PBE gives Va_Ge (q = 0) in rutile germanium dioxide (in the oxygen-rich limit, using a cell of 24 atoms) (remark: doubtful) a defect formation energy of 6.04 eV. LDA predicts that Va_In (q = 0) in LiInO [P4/mmm] (supercell size: 24 atoms, reference: pure elements) has a defect formation energy of 1.37 eV. MACE-MPA-0 (machine-learned potential) predicts that a neutral Mg vacancy in MgZn3O4 [Pm-3m] (32-atom cell, from the pure elements) has a defect formation energy of 6.03 eV. r2SCAN predicts that Va_Mo (q = 0) (next to 3 S and 3 Te) in a sheet of Mo4SeS3Te4 (supercell size: 36 atoms, reference: pure elements) (remark: doubtful: it includes the strain energy of another functional's geometry) has a defect formation energy of 4.92 eV. PBEsol gives Va_S (q = 0) (site 2 of 4) in ordered SnS1.25Te0.75 [Cm] (supercell size: 24 atoms, reference: pure elements) a defect formation energy of 1.24 eV. PET-OMat-S (machine-learned potential) gives a neutral N interstitial in Y2Sc3InN6 [Cm] (24-atom cell, from the pure elements) a defect formation energy of 2.65 eV. PBEsol predicts that O_i (q = 0) in cubic Laves phase Rh2Ca (in the calcium-rich limit, using a cell of 24 atoms) (remark: doubtful: it includes the strain energy of another functional's geometry) has a defect formation energy of -1.70 eV. r2SCAN gives Va_Mn (q = 0) in MnRb2S2 [Ibam] (supercell size: 30 atoms, reference: pure elements) (remark: not the ground state) a defect formation energy of 2.88 eV. r2SCAN gives Va_Se (q = 0) in PdSe2 (palladium diselenide) [Pbca] (in the selenium-rich limit, using a cell of 24 atoms) (remark: doubtful: it includes the strain energy of another functional's geometry) a defect formation energy of 0.97 eV. PET-MAD-S 1.6 (machine-learned potential) gives Sb_i (q = 0) in ordered Ga0.5Al0.5Sb [Cm] (supercell size: 36 atoms, reference: pure elements) a defect formation energy of 2.89 eV. PBE predicts that Ta_Nb (q = 0) in ordered Ta0.875Nb0.125 [Im-3m] (in the tantalum-rich limit, using a cell of 32 atoms) has a defect formation energy of 0.03 eV. r2SCAN gives Va_In (q = 0) in InAc3 [P6_3/mmc] (in the actinium-rich limit, using a cell of 24 atoms) a defect formation energy of 2.01 eV. SevenNet-l3i5 (machine-learned potential) predicts that Va_Ta (q = 0) in Mo3Ta [R-3m] (in the tantalum-rich limit, using a cell of 32 atoms) has a defect formation energy of 3.06 eV. MACE-MPA-0 (machine-learned potential) gives Va_P (q = 0) (next to 4 Al, 1 Ga and 1 Sc) in Al2GaScP4 [P4/mmm] (biaxially strained by +3% in the (001) plane, supercell of 32 atoms, pure-element chemical potentials) a defect formation energy of 0.66 eV. PBE gives Va_Zn (q = 0) (site 4 of 4) in ordered Mg0.2Zn0.8O [R3m] (supercell size: 30 atoms, reference: pure elements) a defect formation energy of 5.39 eV. PBE predicts that a neutral Ga-on-In antisite (site 1 of 2) in In2AlGaO6 [R3] (40-atom cell, from the pure elements) has a defect formation energy of -0.72 eV. PBEsol gives Zn_Ir (q = 0) in gamma-brass Zn11Ir2 (in the iridium-rich limit, using a cell of 26 atoms) (remark: doubtful) a defect formation energy of 1.12 eV. r2SCAN predicts that H_i (q = 0) in zincblende beryllium selenide (in the selenium-rich limit, using a cell of 54 atoms) (remark: doubtful: it includes the strain energy of another functional's geometry) has a defect formation energy of 2.76 eV. WC gives O_i (q = 0) in ordered Sc0.75Al0.25N [P4/mmm] (supercell size: 32 atoms, reference: pure elements) (remark: doubtful: it includes the strain energy of another functional's geometry) a defect formation energy of -0.78 eV. r²SCAN+rVV10 predicts that Va_Si (q = 0) (site 2 of 2) in Nb2Si3C5 [Cm] (supercell size: 30 atoms, reference: pure elements) has a defect formation energy of 1.65 eV. SevenNet-0 (machine-learned potential) predicts that Va_Y (q = 0) in Y2PCl3 [P4/mmm] (supercell size: 24 atoms, reference: pure elements) has a defect formation energy of 5.49 eV. PET-MAD-S 1.6 (machine-learned potential) gives Va_Zr (q = 0) in WC-type zirconium monotelluride (in the tellurium-rich limit, using a cell of 36 atoms) a defect formation energy of -1.12 eV. PBE+D3(BJ) gives Va_Se (q = 0) (next to 1 Pt and 2 Ti) in PtTiSe2Te2 [Pm] (supercell size: 24 atoms, reference: pure elements) a defect formation energy of 2.48 eV. PET-MAD-S 1.6 (machine-learned potential) gives Va_C (q = 0) in rocksalt niobium carbide (in the niobium-rich limit, using a cell of 32 atoms) a defect formation energy of -1.01 eV.